Calculated properties

Q: What does DFT-PBE give for Cs3Mn2Fe4As6 (space group Immm, No. 71)?
A: The mass density is 5.35 g/cm3, the E_hull (compound itself excluded from the hull) is -4 meV/atom, the cohesive energy per atom is 3.48 eV per atom and the density of states at the Fermi energy is 0.61 per eV per atom.

Q: What does r2SCAN+U give for LiCuFeF6 (space group P2, No. 3)?
A: The mass density is 4.16 g/cm3 and the E_hull (compound itself excluded from the hull) is 11 meV/atom.

Measurements on PbZrF6 (Cmme) find a density of 5.9 g/cm³.
Q: What does r2SCAN+rVV10 give for lead hexafluorozirconate (space group Cmme, No. 67)?
A: The mass density is 6.19 g/cm3, the E_hull (compound itself excluded from the hull) is -8 meV/atom and the cohesive energy per atom is 5.36 eV per atom.

As measured, HfSi (FeB type, Pnma) has a density of 10.27 g/cm³.
Q: What does DFT-PBE give for hafnium monosilicide (space group Pm-3m, No. 221)?
A: The mass density is 9.66 g/cm3, the E_hull (compound itself excluded from the hull) is 568 meV/atom, the cohesive energy per atom is 5.73 eV per atom and the density of states at the Fermi energy is 1.28 per eV per atom.

Q: What does DFT-r2SCAN give for rhombohedral La2NiMnO6 (space group R-3)?
A: The mass density is 7.01 g/cm3, the E_hull (compound itself excluded from the hull) is -45 meV/atom and the cohesive energy per atom is 6.12 eV per atom.

Q: What does optB86b-vdW give for Bi2O2S (space group P4/nmm)?
A: The mass density is 8.44 g/cm3 and the E_hull (compound itself excluded from the hull) is 91 meV/atom.

In the lab, NiSe (hexagonal, P63/mmc) shows a density of 7.2 g/cm³ (298 K). In the lab, NiSe (phase not stated) shows a cohesive energy of 728 kJ/mol, or 3.77 eV per atom (heats of formation).
Task: estimate the DFT-r2SCAN result for hexagonal NiSe (space group P63/mmc) (no spin).
Answer: mass density 7.52 g/cm3, cohesive energy per atom 3.85 eV per atom and density of states at the Fermi energy 0.66 per eV per atom

Q: What does DFT-PBE give for Gd2PdZn (space group Fm-3m)?
A: The mass density is 8.79 g/cm3, the E_hull (compound itself excluded from the hull) is 32 meV/atom, the cohesive energy per atom is 3.63 eV per atom and the density of states at the Fermi energy is 0.59 per eV per atom.

Q: What does DFT-r2SCAN give for MgTiN2 (space group Fd-3m)?
A: The mass density is 4.26 g/cm3 and the cohesive energy per atom is 5.56 eV per atom.

Task: estimate the r2SCAN+rVV10 result for KTl5S3 (space group P31m, No. 157).
Answer: mass density 7.05 g/cm3, E_hull (compound itself excluded from the hull) 11 meV/atom and cohesive energy per atom 3.00 eV per atom

In experiments on Ta2O5 (phase not stated), the density is 8.2 g/cm³ (printed as specific gravity) and the cohesive energy is 7.16 eV per atom (atomization enthalpy at 298 K, from measured heats, thermochemical cycle).
Q: What does DFT-r2SCAN give for lambda-ditantalum pentoxide?
A: The mass density is 8.51 g/cm3, the E_hull (compound itself excluded from the hull) is 22 meV/atom and the cohesive energy per atom is 7.37 eV per atom.

As measured, CaO2 (I4/mmm) has a density of 3.23 g/cm³.
Q: What does DFT-r2SCAN give for calcium dioxide (space group I4/mmm, No. 139)?
A: The mass density is 3.33 g/cm3, the E_hull (compound itself excluded from the hull) is 80 meV/atom and the cohesive energy per atom is 4.67 eV per atom.

When KTlF4 (P31) is measured, the density is 5.65 g/cm³ (measured density).
Q: What does DFT-r2SCAN give for KTlF4 (space group I41/amd, No. 141)?
A: The mass density is 5.94 g/cm3, the E_hull (compound itself excluded from the hull) is 64 meV/atom and the cohesive energy per atom is 3.43 eV per atom.

In the lab, TiO2 (Pbca) shows a density of 4.14 g/cm³ (brookite, printed as specific gravity). In the lab, TiO2 (phase not stated) shows a cohesive energy of 6.45 eV per atom (heats of formation).
Task: estimate the DFT-r2SCAN result for brookite (titanium(IV) oxide).
Answer: mass density 4.12 g/cm3 and cohesive energy per atom 6.78 eV per atom

Q: What does r2SCAN+rVV10 give for Zr5S9Cl2 (space group C2/m, No. 12)?
A: The mass density is 3.54 g/cm3 and the cohesive energy per atom is 5.58 eV per atom.

Task: estimate the DFT-r2SCAN result for NaLaS4 (space group I422, No. 97).
Answer: mass density 3.64 g/cm3, E_hull (compound itself excluded from the hull) 34 meV/atom and cohesive energy per atom 4.20 eV per atom